Computed values

1. Cu2Sb in P4/nmm, Ge substituting for Sb, 1 in 8: r2SCAN meta-GGA density of states within about 0.4 eV of the Fermi level 0.287 states/eV per atom
2. TaV₄Mo in F-43m, cubic, neutral Mo antisite on the Ta site, 24-atom cell: r2SCAN meta-GGA density of states within about 0.4 eV of the Fermi level 0.560 states/eV per atom